Calculated properties

r²SCAN+rVV10 run on a 4-atom Re cluster on Pt(111), lowest flat-lying form finished: shortest intracluster Re–Re distance = 2.34 Å, nearest-neighbor distance to a surface Pt atom = 2.50 Å, cluster charge by Bader (QTAIM) partitioning = 1.59 e, sum of the Hirshfeld spin moments of the cluster atoms = 2.2 μB, cluster/support interaction energy with the isolated cluster kept at its adsorbed geometry (positive for attraction) = 14.05 eV